Calculated properties

Task: estimate the DD-PBE0 on HSE06 geometries result for Mg_Si in 4H-carborundum (4H polytype, charge 0, spin 1, on the quasi-cubic site of Si, about Cs symmetry, nucleus: C with 4 Si at 1.88 to 1.90 Å, 2.89 Å from the atom with the most spin, mean of 2 alike).
Answer: ¹³C Fermi contact term a 6.34 MHz, ¹³C anisotropic hyperfine parameter b (A∥ = a + 2b) 3.28 MHz and N↑ − N↓ in the atom's Voronoi cell 0.059 electrons

Q: What does DD-PBE0 on HSE06 geometries give for Cu_Hf in m-hafnium(IV) oxide (charge -2, spin 1/2, about C1 symmetry, nucleus: Cu with 4 O at 1.91 to 2.11 Å, part of the defect and with the most spin) (remark: transition-metal guests' couplings missed their lab check; the orbital term is left out, and may be large)?
A: The ⁶³Cu anisotropic HFCC T with A∥ = A_iso + 2T is -283 MHz.

Task: estimate the transition-state theory on HSE06-D3(BJ)//r²SCAN+rVV10 result for tetrakis(dimethylamido)hafnium adsorbed on a full inhibitor layer of tris(dimethylamino)(methyl)silane (bound by SiMe(NMe2)3 + H* → SiC5H15N2* + C2H7N; 1.4 per nm²), less one molecule per cell, on non-crystalline SiO2 with 4.1 surface OH groups per square nanometer (1.45 nm² cell, gas at 10 Pa) (remark: not checked against measurements; one patch of a glass that a learned potential made; the slab has a lower form; with estimated vibrations).
Answer: log10(equilibrium coverage) of the molecularly adsorbed species at 250 °C, as a fraction of sites and with reactions neglected -3.3

Q: What does r²SCAN on r²SCAN+rVV10 geometries give for a surface Al atom (bonded to 3 O, and to O of the adsorbate; 0.3 Å above the adsorbate-free surface's top heavy atom) beside intact adsorbed H2O on bare alpha-Al2O3 (0001) (coverage 0.73 per nm²)?
A: The initial-state Bader charge of Al (no core hole) is 2.48 e and the final-state partial charge on Al from Bader analysis, including the charge of the core hole is 2.97 e.

Q: What does CCSD(T)//ωB97X-D3(BJ) give for the GaF + O⁺ + 2e⁻ channel in the electron ionization of gas-phase GaOF (remark: not checked against measurements)?
A: The Eth (thermochemical, 0 K) is 16.40 eV.

Q: What does RPBE ΔSCF on r²SCAN+rVV10 geometries give for a Mo atom (in Cl2Mo; bonded to 2 Cl, and to 4 Mo of the surface) of the adsorbed product of the step MoCl3* → MoCl2* + Cl* (earlier: MoCl5 dissociates at its bond to Cl, then the fragment gives Cl to the face) on pristine molybdenum (110) substrate (coverage 0.89 per nm²) (remark: not checked against measurements; the product may have lower forms; less sure for a transition metal in a compound)?
A: The vacuum-referenced Mo 3d5/2 binding-energy shift from Mo bonded to 6 C in gas-phase molybdenum hexacarbonyl (using the adsorbate-free surface's work function) is -2.86 eV.

Task: estimate the r²SCAN+rVV10 with HSE06 band edges result for W_i in indium monophosphide (InP) (remark: a lower state may be missing; spin-orbit coupling matters here, and is left out; less sure for a partly filled d or f shell; a charge may not be stable).
Answer: (+3/+2) charge transition level above the VBM 0.44 eV and (+3/+2) charge transition level below the CBM 0.98 eV

Q: What does harmonic transition-state theory on optB88-vdW//rev-vdW-DF2 give for IrCl(CO)3_ads + AlH2_ads → Ir(CO)3_ads + AlH2Cl_ads over Ir(111) (remark: the same calculation in rev-vdW-DF2 missed its lab check on barriers; a bond is so stretched that an adsorbate may be little more than its pieces)?
A: The log10 of the forward reaction rate per site in s⁻¹ at unit coverages and 200 °C is 9.6, the log10 of the forward reaction rate per site in s⁻¹ at unit coverages and 300 °C is 10.2, the log10 of the forward reaction rate per site in s⁻¹ at unit coverages and 400 °C is 10.5 and the log10 of the reverse reaction rate per site in s⁻¹ at unit coverages and 300 °C is -1.3.

Q: What does r²SCAN+rVV10//rev-vdW-DF2 give for CoCp(CO) adsorbed on Co/Si-terminated CoSi2(110) (remark: the same calculation in rev-vdW-DF2 missed its lab check)?
A: The formation energy relative to Co(s), CH4(g), H2O(g) and H2(g) is 6.54 eV.

Q: What does r²SCAN+rVV10 give for H2 adsorbed on bare Cu(111) (coverage 1.14 per nm², intact) (remark: at best metastable, as a reacted form is lower in r2SCAN+rVV10)?
A: The adsorbate net charge from Bader analysis is -0.02 e and the work function change upon adsorption is -0.06 eV.

Q: What does DLPNO-CCSD(T)/CBS//B3LYP-D4 plus ωB97M-V/SMD solvation give for the aqueous reaction CH3C(O)OOH + SnH3(GeH3) → CH3COOH + SnH3(OGeH3) (undissociated molecules at 1 mol/L in pure water, no explicit solvent) (remark: checked against only a few measurements)?
A: The ΔG_rxn at 25 °C is -342.5 kJ/mol.

Q: What does r²SCAN with semicore states give for a Ga atom (bonded to 4 O at 1.83 to 1.91 Å) in a-InGaZnO4 (cooling rate 3 K/ps) (defect-free, quenched sample 3) (remark: such values missed their lab check; a learned potential made the glass)?
A: The ⁷¹Ga QCC (C_Q) is -11.8 MHz.

Q: What does ωB97X-D3(BJ) give for the product complex of the gas-phase protolysis Rh(EtCp)(CO)2 + HI → RhI(CO)2 + EtCpH (singlet; EtCpH: 1-ethylcyclopentadiene)?
A: The Rh–C distance (bond broken in the reaction) is 2.32 Å, the Rh–C Mayer BO (bond cleaved in the reaction) is 0.71, the H–I distance (bond broken in the reaction) is 5.28 Å, the H–I Mayer BO (bond cleaved in the reaction) is 0.00, the rhodium–iodine distance for the bond that the reaction forms is 2.62 Å and the Rh-I MBO (bond formed on reaction) is 0.76.

Task: estimate the HISS result for Hf_C in diamond (carbon) (net spin 1 μB at charge +1 and 0 μB at charge 0) (remark: this method missed its lab check).
Answer: (+1/0) charge transition level above the VBM 0.76 eV and (+1/0) charge transition level below the CBM 5.26 eV

Task: estimate the r²SCAN+rVV10 result for perovskite-phase BaSnO3 ((001) film at -3% biaxial strain, space group I4/mcm, pseudocubic axes a ≤ b) (remark: not checked against measurements).
Answer: a 3.997 Å, lattice constant b 3.997 Å, length of lattice vector c 4.219 Å, V per formula unit 67.41 Å3 and average M–X–M angle between connected octahedra 173.0 degrees

Q: What does r²SCAN-D4//ωB97X-D3(BJ) give for dissociative attachment (e + CrF → Cr + F⁻, gas phase) (remark: not checked against measurements)?
A: The Eth (thermochemical, 0 K) is 1.68 eV.